Calculated properties

DFT-PBEsol predicts that Lu on the Ca site (Lu_Ca) in Ga2Ca2O5 (space group Ima2) (25% Lu doping) has a theoretical maximum bandgap in the neighbourhood of the Fermi energy of 2.204 eV and a theoretical gap between the highest occupied and lowest unoccupied levels of 0.000 eV.

DFT-HSE06 gives Mg substituting for Zn in ZnAu2F8 (space group P21/c) (1 in 4) a theoretical maximum bandgap in the neighbourhood of the Fermi energy of 3.968 eV and a theoretical gap between the highest occupied and lowest unoccupied levels of 3.968 eV.

DD-r²SCANH gives Hg substituting for Tl (site 1 of 4) in Tl4SiS4 (space group Cc) (1 in 16) a theoretical maximum bandgap in the neighbourhood of the Fermi energy of 1.114 eV, a theoretical gap between the highest occupied and lowest unoccupied levels of 1.054 eV, a cell spin magnetic moment of 1 μB and a maximum spin magnetic moment on a single atom of 0.217 μB. In experiments on undoped Tl4SiS4 (phase not stated), the band gap is 2.2 eV.

DD-r²SCANH predicts that Ir substituting for Si in 2H-SiC (space group P63mc) (6.25% Ir) has a theoretical maximum bandgap in the neighbourhood of the Fermi energy of 1.104 eV, a theoretical gap between the highest occupied and lowest unoccupied levels of 1.042 eV, a cell spin magnetic moment of 1 μB and a maximum spin magnetic moment on a single atom of 0.305 μB. Experimentally, undoped SiC (2H, P63mc) has a band gap of 3.2 eV.

GW (G0W0 from r²SCAN) gives Bi2MnMgS4Br2 (space group C2/m) (remark: not the ground state) a theoretical maximum bandgap in the neighbourhood of the Fermi energy of 2.252 eV and a theoretical gap between the highest occupied and lowest unoccupied levels of 2.252 eV.

DD-RSH-CAM predicts that tetragonal GeS2 (space group I-42d) has a theoretical maximum bandgap in the neighbourhood of the Fermi energy of 4.130 eV and a theoretical gap between the highest occupied and lowest unoccupied levels of 4.130 eV. Experimentally, GeS2 (amorphous) has an optical gap of 3.15 eV.

HISS gives ZnHgBe2S4 (space group Cm) a theoretical maximum bandgap in the neighbourhood of the Fermi energy of 3.291 eV and a theoretical gap between the highest occupied and lowest unoccupied levels of 3.291 eV.

evGW@r²SCAN predicts that AlSc4YN6 (space group Pmmm) has a theoretical maximum bandgap in the neighbourhood of the Fermi energy of 1.153 eV and a theoretical gap between the highest occupied and lowest unoccupied levels of 1.153 eV.

DD-RSH-CAM gives Pb on the Bi site (Pb_Bi) in Bi2SrS4 (space group R-3m) (substituted fraction x = 1/8) a theoretical maximum bandgap in the neighbourhood of the Fermi energy of 1.111 eV, a cell spin magnetic moment of 1 μB and a maximum spin magnetic moment on a single atom of 0.143 μB.

DFT-HSE06 predicts that a neutral Mg vacancy in Li2MgZnN2 (space group R3m) (24-atom cell) has a theoretical maximum bandgap in the neighbourhood of the Fermi energy of 2.540 eV and a theoretical gap between the highest occupied and lowest unoccupied levels of 0.000 eV.

HISS predicts that neutral antisite Pb on the Se sublattice (Pb_Se) (site 2 of 3) in PbNa2GeSe4 (space group Cm) (32 atoms per supercell) has a theoretical maximum bandgap in the neighbourhood of the Fermi energy of 0.989 eV and a theoretical gap between the highest occupied and lowest unoccupied levels of 0.989 eV.

BEEF-vdW predicts that ZnInF5 (space group C2/c) has a theoretical maximum bandgap in the neighbourhood of the Fermi energy of 3.375 eV and a theoretical gap between the highest occupied and lowest unoccupied levels of 3.375 eV.

DD-RSH-CAM predicts that Sn6SiO8 (space group I-4m2) has a theoretical maximum bandgap in the neighbourhood of the Fermi energy of 2.640 eV and a theoretical gap between the highest occupied and lowest unoccupied levels of 2.640 eV.

HSE12 predicts that Al2Mn2Y6PS13 (space group P1) (remark: not the ground state) has a theoretical maximum bandgap in the neighbourhood of the Fermi energy of 1.220 eV, a theoretical gap between the highest occupied and lowest unoccupied levels of 1.220 eV and a maximum spin magnetic moment on a single atom of 4.377 μB.

HLE17 predicts that a neutral missing Si atom (V_Si) (10-fold site) in Pt2TiZrSi2 (space group R3m) (24 atoms per supercell) has a theoretical maximum bandgap in the neighbourhood of the Fermi energy of 0.209 eV and a theoretical gap between the highest occupied and lowest unoccupied levels of 0.000 eV.

DFT-HSE06 predicts that a neutral missing S atom (V_S) (site 2 of 5) in HgCd6S5Se2 (space group R3m) (42 atoms per supercell) has a theoretical maximum bandgap in the neighbourhood of the Fermi energy of 1.075 eV and a theoretical gap between the highest occupied and lowest unoccupied levels of 1.075 eV.